Computed values

r²SCAN+SOC predicts that the V_Te× defect (site 2 of 2) in Cd1 Se1 Te1 Zn1 [I2₁2₁2₁, No. 24] (32-atom supercell, referenced to the pure elements) (remark: doubtful: it includes the strain energy of another functional's geometry) has an E_f of 2.9 eV.